Simulation summary

crystal & symmetry & system & method & spin population summed over all Al atoms [electrons] & spin population summed over all Ga atoms [electrons] & spin population summed over all N atoms [electrons] \\
\hline
wurtzite AlN & P63mc & Ga on Al's site next to a vacancy of N, charge -2, spin 1/2, about Cs symmetry & DD-PBE0 on HSE06 geometries & 0.66 & 0.05 & 0.28 \\